Computed values

MoAs<sub>2</sub> (space group Cmc2<sub>1</sub>, No. 36) / HSE06 / E<sub>f</sub> -0.3 eV per atom
BaPtInGe<sub>2</sub> (space group I4mm, No. 107) / r2SCAN / density of electronic states g(E) within roughly 0.4 eV on either side of the Fermi level 0.335 states/eV per atom
Zr<sub>2</sub>C (space group P-3m1, No. 164) / PET-OMat-S (machine-learned potential) / V/N 17 Å³/atom
Fe<sub>2</sub>CoPt (space group P-6m2, No. 187) / PET-OMat-S (machine-learned potential) / E<sub>f</sub> 0.0 eV per atom